Calculated properties

r2SCAN predicts that Pd substituting on the Cu site at the (211) twin interface in the θ phase CuAl$_{2}$ (Cu substitutional site, 2.8 Å off the boundary plane, 1 solute/0.74 nm²) (remark: not checked against measurements) has a segregation energy from a substitutional site in bulk CuAl2 (negative if bound) of -0.08 eV.

RPBE predicts that Si substituting for Al at the coincidence θ-CuAl$_{2}$–TaN interface (Al-terminated CuAl$_{2}$(001), Ta-terminated WC-type TaN(0001)) (area per solute 1.08 nm², supercell with 3:15 surface cells, rotation angle 15°, in-plane strains in TaN of 0.1% and -3.7%) (remark: not checked against measurements; an idealized interface, with no sites tried inside the TaN) has a segregation energy from a substitutional site in bulk CuAl2 (negative if bound) (most stable site) of -0.40 eV.